{"compound": "AlV2S4", "space_group": "No. 141", "method": "DFT-r2SCAN", "ρ_calc [g cm⁻³]": 3.36, "atomisation energy per atom [eV per atom]": 4.82}
{"compound": "ZrRh2Zn", "space_group": "No. 225", "method": "DFT-r2SCAN", "ρ_calc [g cm⁻³]": 9.81, "formation energy with respect to competing phases [meV atom⁻¹]": -98, "atomisation energy per atom [eV per atom]": 5.34, "density of states at the Fermi level [per eV per atom]": 0.19}
{"compound": "PbHgF3", "space_group": "No. 64", "method": "DFT-r2SCAN", "ρ_calc [g cm⁻³]": 9.11, "formation energy with respect to competing phases [meV atom⁻¹]": 40, "atomisation energy per atom [eV per atom]": 3.22}
{"compound": "MnFeVO4", "space_group": "Imma", "method": "r2SCAN+U", "ρ_calc [g cm⁻³]": 4.89, "formation energy with respect to competing phases [meV atom⁻¹]": 28}